Simulation summary

Q: What does HSE06 give for tetragonal HgBeTe2 [I-42d, No. 122] (carriers: both)?
A: The smallest HSE06-calculated vertical energy difference between the electron band and the next band near the CB edge is 0.07 eV, the smallest vertical energy difference, up to 5 eV, between the electron band and the next band near the conduction band edge in HSE06 is 0.07 eV, the HSE06 hole effective mass along the lightest direction is 0.44 m0, the largest principal hole effective mass (HSE06) is 0.46 m0, the hole density-of-states effective mass (HSE06) is 0.58 m0 and the assured valence-band density of states effective mass at the HSE06 level is 0.58 m0.

Q: What does r2SCAN give for MnAl6 [Cmcm]?
A: The shear modulus G is 69 GPa and the modulus of elasticity is 165 GPa.